{"compound": "Be4GaIr", "space_group": "F-43m, #216", "method": "GGA-PBEsol", "remark": "doubtful: the gap is so narrow that the bands may be inverted", "harmonic average of the effective mass of holes over crystal directions [m₀]": 0.227}
{"compound": "CdGeLi2S2Te2", "space_group": "Fmm2, #42", "method": "HSE", "remark": "doubtful", "harmonic average of the effective mass of holes over crystal directions [m₀]": 0.616}
{"compound": "BrCl3GeNa2", "space_group": "Amm2, #38", "method": "GGA-PBEsol", "harmonic average of the effective mass of holes over crystal directions [m₀]": 1.620, "Voigt–Reuss–Hill shear modulus [GPa]": 9.73, "aggregate Young's modulus Y (VRH) [GPa]": 24.48, "ω_max(Γ) of the simulation cell [cm-1]": 215.9, "polycrystalline Poisson's ratio ν (Hill average)": 0.258, "polycrystalline longitudinal elastic wave velocity vl [km/s]": 3.261}
{"compound": "AlGaIn4N6", "space_group": "P3m1, #156", "method": "r²SCAN", "harmonic average of the effective mass of holes over crystal directions [m₀]": 0.236}
{"compound": "AuCuK2Te2", "space_group": "C2/m, #12", "method": "TASK", "harmonic average of the effective mass of holes over crystal directions [m₀]": 0.439}
{"compound": "CsF6Fe", "space_group": "R-3m, #166", "method": "r²SCAN", "harmonic average of the effective mass of holes over crystal directions [m₀]": 5.377, "largest local spin magnetic moment μ_spin [Bohr magnetons]": 2.410}
{"compound": "CaGeO5Zr", "space_group": "C2/c, #15", "method": "r²SCAN", "remark": "doubtful", "harmonic average of the effective mass of holes over crystal directions [m₀]": 0.974}
{"compound": "Ag2HgSSe3Si", "space_group": "Cm, #8", "method": "r²SCAN", "harmonic average of the effective mass of holes over crystal directions [m₀]": 0.767}
{"compound": "Sc2Se2Te", "space_group": "Immm, #71", "method": "r²SCAN", "harmonic average of the effective mass of holes over crystal directions [m₀]": 0.256}
{"compound": "BaNOY", "space_group": "P4/mmm, #123", "method": "r²SCAN", "harmonic average of the effective mass of holes over crystal directions [m₀]": 0.258}
{"compound": "Cu2GaInO4", "space_group": "P2/m, #10", "method": "mBJ", "remark": "doubtful", "harmonic average of the effective mass of holes over crystal directions [m₀]": 1.397}
{"compound": "InO8Sc3Sr2", "space_group": "Cm, #8", "method": "r²SCAN", "remark": "doubtful", "harmonic average of the effective mass of holes over crystal directions [m₀]": 1.493}